Computed values

amorphous InGaZnO₄, Ga atom (bonded to 5 O; 3.71 Å from the defect) at interstitial H (charge +1; as a hydroxyl; nearest metals Ga at 2.5 Å, Zn at 2.6 Å, Zn at 2.7 Å, In at 2.7 Å and Zn at 3.1 Å)
functional: HSE06 on r2SCAN geometries
remark: such values missed their lab check; a learned potential made the glass
⁷¹Ga quadrupolar coupling constant C_Q: 16.9 MHz